Simulation summary

Task: estimate the r²SCAN+rVV10 result for the reaction Si-O + H2S → Si-SH + H-O of one molecule with one Si-O bond in amorphous-phase Si$_{2}$N$_{2}$O (in the reaction product, for a 1.61 Å bond chosen as representative, where the Si under attack was bound to 1 O and 3 N and the departing O to 2 Si at 163° to the bond) (remark: a learned potential made the glass; other bonds change too).
Answer: leaving-group distance d(Si–O_lg) at the attacked Si 3.33 Å, Si(attacked)–S(molecule) distance 2.13 Å, separation of the migrating hydrogen from the molecule-derived sulfur 3.70 Å and distance between the leaving O and the transferred H 0.97 Å

Q: What does r²SCAN+rVV10 give for the reaction Si-O + HCl → Si-Cl + H-O of one molecule with one Si-O bond in amorphous Si$_{40}$O$_{70}$ cell representing SiOₓ at x = 1.75 (in the activated complex for reaction at Si in 4-fold O coordination, cleaving a typical 1.63 Å bond to O that links 2 Si at an angle of 137°) (remark: the glass is a bond-switching model)?
A: The leaving-group distance d(Si–O_lg) at the attacked Si is 1.85 Å, the Si(attacked)–Cl(molecule) distance is 2.43 Å, the separation of the migrating hydrogen from the molecule-derived chlorine is 1.83 Å and the distance between the leaving O and the transferred H is 1.03 Å.

Q: What does r²SCAN+rVV10 give for the reaction Si-O + HCl → Si-Cl + H-O of one molecule with one Si-O bond in amorphous-phase Zn$_{2}$SiO$_{4}$ (at one 1.66 Å bond picked for a low transition state and for a low product, with the attacked Si bonded to 4 O, and the leaving O to 1 Si and 2 Zn at angles of 125° and 130° to the bond, in the product) (remark: a learned potential made the glass; other bonds change too; the molecule splits at another bond first)?
A: The leaving-group distance d(Si–O_lg) at the attacked Si is 3.66 Å, the Si(attacked)–Cl(molecule) distance is 2.24 Å, the separation of the migrating hydrogen from the molecule-derived chlorine is 3.21 Å and the distance between the leaving O and the transferred H is 0.98 Å.

Q: What does r²SCAN+rVV10 give for the reaction Si-O + HBr → Si-Br + H-O of one molecule with one Si-O bond in amorphous Hf2Si2O5N2 (at one 1.64 Å bond picked for a low transition state, with the attacked Si bonded to 4 O, and the leaving O to 2 Si at an angle of 135° to the bond, in the product) (remark: a learned potential made the glass; other bonds change too; the molecule splits at another bond first)?
A: The leaving-group distance d(Si–O_lg) at the attacked Si is 3.65 Å, the Si(attacked)–Br(molecule) distance is 2.33 Å, the separation of the migrating hydrogen from the molecule-derived bromine is 2.19 Å and the distance between the leaving O and the transferred H is 0.98 Å.

Q: What does r²SCAN+rVV10 give for the reaction Si-O + H2S → Si-SH + H-O of one molecule with one Si-O bond in amorphous-phase La$_{2}$Si$_{2}$O$_{7}$ (after reaction at a typical 1.66 Å bond between the Si under attack (4 O neighbors) and the leaving O (2 Si neighbors, bond angle 118°)) (remark: a learned potential made the glass; other bonds change too)?
A: The leaving-group distance d(Si–O_lg) at the attacked Si is 3.73 Å, the Si(attacked)–S(molecule) distance is 2.17 Å, the separation of the migrating hydrogen from the molecule-derived sulfur is 1.97 Å and the distance between the leaving O and the transferred H is 0.99 Å.